HSE06 on r2SCAN geometries gives a Zn atom (bonded to 4 O; 3.19 Å from the defect) at interstitial H (charge +1; as a hydroxyl; nearest metals Zn at 2.4 Å, Zn at 2.5 Å, Zn at 2.6 Å, Zn at 3.2 Å and Zn at 3.2 Å) in amorphous Ga-Zn oxide (Ga:Zn = 1:2) (remark: such values missed their lab check; a learned potential made the glass) a ⁶⁷Zn quadrupolar coupling constant C_Q of 21.1 MHz.

r²SCAN gives a Zn atom (bonded to 4 O; 3.75 Å from the defect) at an O vacancy (charge +2; the missing O was bonded to 1 In and 3 Zn; nearest metals Zn at 1.8 Å, Zn at 2.0 Å, In at 2.7 Å, Zn at 2.7 Å and In at 3.3 Å) in amorphous oxide of In and Zn in the atomic ratio 2:1 (remark: such values missed their lab check; a learned potential made the glass) a ⁶⁷Zn quadrupolar coupling constant C_Q of -23.7 MHz and an electric field gradient asymmetry parameter of 0.52.

r2SCAN with semicore states gives a Zn atom (bonded to 4 O at 1.89 to 2.07 Å) in amorphous In-Ga-Zn oxide (In:Ga:Zn = 1:1:4) (defect-free, quenched sample 5) (remark: such values missed their lab check; a learned potential made the glass) a ⁶⁷Zn quadrupolar coupling constant C_Q of -19.4 MHz.

HSE06 on r2SCAN geometries predicts that a Zn atom (bonded to 4 O; to 5 O without the defect; 3.09 Å from the defect) at an O vacancy (charge +2; the missing O was bonded to 1 In and 3 Zn; nearest metals Zn at 2.0 Å, Zn at 2.0 Å, In at 2.4 Å, Zn at 2.5 Å and Zn at 2.9 Å) in non-crystalline In–Ga–Zn oxide with [In]:[Ga]:[Zn] = 1:3:6 (remark: such values missed their lab check; a learned potential made the glass) has a ⁶⁷Zn quadrupolar coupling constant C_Q of 30.6 MHz.

LAK on r2SCAN geometries predicts that a Zn atom (bonded to 4 O; 2.04 Å from the defect) at an O vacancy (charge 0; the missing O was bonded to 4 Zn; nearest metals Zn at 1.6 Å, Zn at 1.7 Å, Zn at 1.8 Å, Zn at 2.0 Å and Zn at 3.4 Å) in amorphous oxide of In and Zn in the atomic ratio 1:5 (remark: such values missed their lab check; a learned potential made the glass) has a ⁶⁷Zn quadrupolar coupling constant C_Q of 19.8 MHz.

r²SCAN gives a Zn atom (bonded to 3 O and 1 H; to 4 O without the defect; 1.87 Å from the defect) at an O vacancy holding two H (charge 0; as two H on metals; the missing O was bonded to 1 In and 3 Zn; nearest metals Zn at 1.8 Å, In at 1.9 Å, Zn at 2.0 Å, Zn at 3.2 Å and Zn at 3.2 Å) in amorphous InGaZnO4 of low density (4.75 g/cm³) (remark: such values missed their lab check; a learned potential made the glass; includes a lasting rearrangement of the glass) a ⁶⁷Zn quadrupolar coupling constant C_Q of -33.9 MHz and an electric field gradient asymmetry parameter of 0.62.

LAK on r2SCAN geometries predicts that a Zn atom (neighbours O at 1.90, 1.98 and 2.04 Å; H at 1.72 Å; nearest metal Ga at 2.91 Å; 1.72 Å from the defect) at interstitial H (charge -1; as H on metal; nearest metals Zn at 1.7 Å, Zn at 1.7 Å, Ga at 2.5 Å, Ga at 3.1 Å and Ga at 3.3 Å) in amorphous Ga-Zn oxide (Ga:Zn = 2:1) (remark: such values missed their lab check; a learned potential made the glass; usually not the lowest form at this charge; includes a lasting rearrangement of the glass) has a ⁶⁷Zn quadrupolar coupling constant C_Q of 13.3 MHz and an electric field gradient asymmetry parameter of 0.75.

r²SCAN predicts that a Zn atom (bonded to 4 O; 3.73 Å from the defect) at an O vacancy holding one H (charge -1; as H on metal; the missing O was bonded to 4 In; nearest metals In at 1.9 Å, In at 2.0 Å, In at 2.3 Å, In at 2.9 Å and Zn at 3.7 Å) in amorphous In-Zn oxide (In:Zn = 5:1) (remark: such values missed their lab check; a learned potential made the glass; it may ionize in a larger cell; metals trap two of the electrons, and in HSE06 such forms are almost never as stable as charge +1) has a ⁶⁷Zn quadrupolar coupling constant C_Q of -18.7 MHz and an electric field gradient asymmetry parameter of 0.41.

r²SCAN gives a Zn atom (bonded to 4 O; to 5 O without the defect; 2.44 Å from the defect) at an O vacancy (charge 0; the missing O was bonded to 2 In and 2 Zn; nearest metals In at 1.7 Å, Zn at 2.1 Å, Zn at 2.4 Å, In at 2.6 Å and Zn at 3.2 Å) in amorphous oxide of In and Zn in the atomic ratio 1:2 (remark: such values missed their lab check; a learned potential made the glass; it may ionize in a larger cell) a ⁶⁷Zn quadrupolar coupling constant C_Q of 23.8 MHz and an electric field gradient asymmetry parameter of 0.35.

HSE06 on r2SCAN geometries predicts that a Zn atom (bonded to 4 O; 3.37 Å from the defect) at an O vacancy holding one H (charge -1; as H on metal; the missing O was bonded to 3 In and 1 Zn; nearest metals Zn at 1.8 Å, In at 1.9 Å, Zn at 2.0 Å, In at 2.8 Å and In at 3.7 Å) in amorphous oxide of In and Zn in the atomic ratio 1:3 (remark: such values missed their lab check; a learned potential made the glass; it may ionize in a larger cell; metals trap two of the electrons, and in HSE06 such forms are almost never as stable as charge +1; includes a lasting rearrangement of the glass) has a ⁶⁷Zn quadrupolar coupling constant C_Q of -34.5 MHz.

r²SCAN gives a Zn atom (bonded to 4 O and 1 H; to 4 O without the defect; 1.86 Å from the defect) at an O vacancy holding one H (charge -1; as H on metal; the missing O was bonded to 2 In and 2 Zn; nearest metals In at 1.4 Å, In at 2.3 Å, Zn at 2.4 Å, Zn at 3.1 Å and Zn at 3.1 Å) in non-crystalline In–Ga–Zn oxide with [In]:[Ga]:[Zn] = 2:1:3 (remark: such values missed their lab check; a learned potential made the glass; it may ionize in a larger cell; metals trap two of the electrons, and in HSE06 such forms are almost never as stable as charge +1) a ⁶⁷Zn quadrupolar coupling constant C_Q of -17.9 MHz and an electric field gradient asymmetry parameter of 0.87.

r2SCAN with semicore states gives a Zn atom (bonded to 4 O at 1.91 to 2.01 Å) in amorphous oxide of Ga and Zn in the atomic ratio 1:1 (non-defective cell, melt-quench realization 7) (remark: such values missed their lab check; a learned potential made the glass) a ⁶⁷Zn quadrupolar coupling constant C_Q of 18.8 MHz.